CrZr3S6 (R-3) | r2SCAN | second-order elastic constant C$_{11}$: 140 GPa | second-order elastic constant C$_{12}$: 33.5 GPa | second-order elastic constant C$_{13}$: 23.1 GPa | second-order elastic constant C$_{33}$: 89.3 GPa | second-order elastic constant C$_{44}$: 35.0 GPa | second-order elastic constant C$_{14}$: -0.4 GPa
magnesium tungsten oxide MgW$_{4}$O$_{12}$ (P1) | r²SCAN+U | second-order elastic constant C$_{44}$: 51.0 GPa | second-order elastic constant C$_{55}$: 59.6 GPa | second-order elastic constant C$_{66}$: 107 GPa | second-order elastic constant C$_{14}$: -7.4 GPa | second-order elastic constant C$_{15}$: -1.6 GPa | second-order elastic constant C$_{16}$: -2.5 GPa
strontium lanthanum nitride SrLaN$_{2}$ (C2/m) | r2SCAN | second-order elastic constant C$_{44}$: 33.7 GPa | second-order elastic constant C$_{55}$: 57.5 GPa | second-order elastic constant C$_{66}$: 28.3 GPa | second-order elastic constant C$_{15}$: 22.0 GPa | second-order elastic constant C$_{25}$: -0.3 GPa | second-order elastic constant C$_{35}$: 42.8 GPa
Fe$_{2}$Ni$_{3}$Pt$_{2}$ intermetallic (C2/m) | r2SCAN | second-order elastic constant C$_{11}$: 281 GPa | second-order elastic constant C$_{12}$: 190 GPa | second-order elastic constant C$_{13}$: 158 GPa | second-order elastic constant C$_{22}$: 255 GPa | second-order elastic constant C$_{23}$: 185 GPa | second-order elastic constant C$_{33}$: 305 GPa